Computed values

Formula; Space group; Method; Relative energy vs. I4mm ordering [meV atom⁻¹]
ordered K0.25Rb0.75LiTe; P-1; DFT-PBEsol; -0.265